Simulation summary

Calculations on the elementary step *SiClN(CH₃)₂ → *SiN(CH₃)₂ + *Cl on tetragonal-phase MoSi₂(110) with mixed Mo/Si termination with optB88-vdW//rev-vdW-DF2 (remark: the same calculation in rev-vdW-DF2 missed its lab check) yield an Ea from the adsorbed reactant of 0.37 eV.